Crystal	System	Theory	Nearest-neighbor P-F distance (charge state +3) [Å]	off-centre displacement of the P atom at charge +3 [Å]	Nearest-neighbor P-F distance (charge state +1) [Å]	off-centre displacement of the P atom at charge +1 [Å]	Nearest-neighbor P-F distance (charge state 0) [Å]	off-centre displacement of the P atom at charge 0 [Å]
tetragonal MgF2	P_Mg	DD-RSH-CAM	1.58	0.00	1.60	0.03	1.95	0.01